Calculated properties

[PET-OMat-S (machine-learned potential)] Ga₃Ru₄Mn (No. 166) (remark: not the ground state): C44 = 86.91 GPa, νH = 0.289, vL (polycrystal) = 5.656 km s⁻¹, polycrystalline transverse sound velocity = 3.080 km s⁻¹, θD^el = 427.5 K
[HSE06] Ga₂In₂N₃As (No. 25), constrained to the In₂Al₂N₃As lattice: electronic DOS in a window of about ±0.2 eV centered on the Fermi energy = 0.082 states/eV per atom
[PBEsol] MgBeGe2P4 (I-4), +1% biaxial strain in the (110) plane: average volume per atom = 19.8 Å³/atom
[HSE06] Zn₃BeSe₃Te (No. 160): calculated E_gap = 1.76 eV
[SOGGA] Ni₂B (No. 140), external pressure of 8 GPa: lowest q = 0 optical phonon frequency ν_opt (minus sign if imaginary) = 180.5 cm^-1
[r²SCAN+D3(BJ)] TiClI₃ (No. 186), external pressure of 6 GPa (remark: without LO-TO splitting): highest optical phonon frequency at Γ = 475 cm^-1
[HSE06] SnIn₂Ag₂Sb (No. 115): calculated E_gap = 0.00 eV
[PBEsol] Li₃SO₄F (No. 215): enthalpy of formation = -2.12 eV atom⁻¹
[PBEsol] PbSn₂Fe₃ (No. 187) (remark: without LO-TO splitting): highest optical phonon frequency at Γ = 254 cm^-1
[LDA] IrKS₂ (No. 160), uniaxial [0001] strain of -1.5%: lowest q = 0 optical phonon frequency ν_opt (minus sign if imaginary) = 124.2 cm^-1
[mBJ] LiCuZnSnS2Se2 (P1): effective mass of electrons = 0.27 m_e
[SevenNet-0 (machine-learned potential)] AgBa₂NaBr₆ (No. 146), external pressure of 1 GPa: average volume per atom = 33.2 Å³/atom